[r²SCAN+rVV10] vacancy-compensated Mg-doped HfO2 (monoclinic, P21/c) with 3.12% Mg on cation sites and 1.56% vacancies on O sites, epitaxially strained to the (001) plane of the polar phase at +3% biaxial strain, in its own lowest-energy orientation, single Hf31MgO63 SQS: Born effective charge Z* of Mg (average) = 2.27 e, Born effective charge Z* of Hf (average) = 5.09 e, Born effective charge Z* of O (average) = -2.54 e